1. Nb3Al5 [P4/mmm]: PET-OMat-S (machine-learned potential) min. optical phonon freq. at Γ (imag. as negative) 109.5 cm-1
2. D022 TiAl3, +0.8% [001] uniaxial strain: r2SCAN min. optical phonon freq. at Γ (imag. as negative) 202.7 cm-1
3. A15 Cr3Ge, using the Cr3Si cell parameters: PBEsol magnetization M 0.00 μB/atom
4. TiSi3C4 [P3m1]: LDA volume 10.7 Å³/atom